DFT results

Ti2HfN3 (C2/m) / DFT (r2SCAN) / smallest first-neighbour distance of titanium 2.070 Å / distance from Ti to its farthest first-shell neighbor 2.278 Å
HfTiBr6 (P-31m), +3% biaxial strain in the (11-20) plane / r2SCAN+D3(BJ) (remark: doubtful: the run may have ended in a false, metastable or unconverged electronic or spin state) / smallest first-neighbour distance of titanium 2.621 Å / distance from Ti to its farthest first-shell neighbor 2.626 Å
Ti2CoS4 (C2/m) / DFT (r2SCAN) / smallest first-neighbour distance of titanium 2.403 Å / distance from Ti to its farthest first-shell neighbor 2.480 Å